Simulation summary

Within scalar-relativistic PBE0, the Li–Ba pair (neutral atoms, isolated) (lowest electronic state found, spin-unrestricted) (remark: unlike r2SCAN's) is found to have a number of spin-up minus spin-down electrons with the atoms 0.1 Å apart of 1, a number of spin-up minus spin-down electrons with the atoms 0.5 Å apart of 1 and a number of spin-up minus spin-down electrons with the atoms 2.4 Å apart of 1.
Within scalar-relativistic r²SCAN, an isolated pair of neutral B and N atoms (lowest electronic state found, spin-unrestricted) is found to have a number of spin-up minus spin-down electrons with the atoms 0.4 Å apart of 0.00, a number of spin-up minus spin-down electrons with the atoms 0.45 Å apart of 0.00, a number of spin-up minus spin-down electrons with the atoms 0.5 Å apart of 0.00, a number of spin-up minus spin-down electrons with the atoms 0.6 Å apart of 2, a number of spin-up minus spin-down electrons with the atoms 0.7 Å apart of 2 and a number of spin-up minus spin-down electrons with the atoms 0.8 Å apart of 2.
Within scalar-relativistic r²SCAN, the Sc–Ti pair (neutral atoms, isolated) (lowest electronic state found, spin-unrestricted) is found to have a number of spin-up minus spin-down electrons with the atoms 1.1 Å apart of 3, a number of spin-up minus spin-down electrons with the atoms 1.2 Å apart of 3, a number of spin-up minus spin-down electrons with the atoms 1.3 Å apart of 1, a number of spin-up minus spin-down electrons with the atoms 1.4 Å apart of 1, a number of spin-up minus spin-down electrons with the atoms 1.5 Å apart of 1 and a number of spin-up minus spin-down electrons with the atoms 1.6 Å apart of 1.
Within scalar-relativistic CCSD(T), the Zr–In pair (neutral atoms, isolated) (lowest electronic state found, spin-unrestricted) (remark: less sure, as one determinant describes the pair poorly; unlike r2SCAN's) is found to have a number of spin-up minus spin-down electrons with the atoms 2.6 Å apart of 3.
the He–Ti pair (neutral atoms, isolated) (lowest electronic state found, spin-unrestricted) was studied in scalar-relativistic ωB97M-V (remark: unlike r2SCAN's), where its number of spin-up minus spin-down electrons with the atoms 2.4 Å apart equals 2.
an isolated pair of neutral Co and Bi atoms (lowest electronic state found, spin-unrestricted) was studied in scalar-relativistic LDA (remark: unlike r2SCAN's), where its number of spin-up minus spin-down electrons with the atoms 1 Å apart equals 0.00, its number of spin-up minus spin-down electrons with the atoms 1.5 Å apart equals 0.00, its number of spin-up minus spin-down electrons with the atoms 1.8 Å apart equals 0.00 and its number of spin-up minus spin-down electrons with the atoms 2.2 Å apart equals 2.
the He–Be pair (neutral atoms, isolated) (lowest electronic state found, spin-unrestricted) was studied in scalar-relativistic r²SCAN, where its number of spin-up minus spin-down electrons with the atoms 0.05 Å apart equals 2, its number of spin-up minus spin-down electrons with the atoms 0.07 Å apart equals 2, its number of spin-up minus spin-down electrons with the atoms 0.1 Å apart equals 2, its number of spin-up minus spin-down electrons with the atoms 0.125 Å apart equals 2, its number of spin-up minus spin-down electrons with the atoms 0.15 Å apart equals 0.00 and its number of spin-up minus spin-down electrons with the atoms 0.2 Å apart equals 0.00.
the K–Ir pair (neutral atoms, isolated) (lowest electronic state found, spin-unrestricted) was studied in scalar-relativistic r²SCAN, where its number of spin-up minus spin-down electrons with the atoms 1.3 Å apart equals 0.00, its number of spin-up minus spin-down electrons with the atoms 1.4 Å apart equals 0.00, its number of spin-up minus spin-down electrons with the atoms 1.5 Å apart equals 0.00, its number of spin-up minus spin-down electrons with the atoms 1.6 Å apart equals 0.00, its number of spin-up minus spin-down electrons with the atoms 1.8 Å apart equals 0.00 and its number of spin-up minus spin-down electrons with the atoms 2 Å apart equals 2.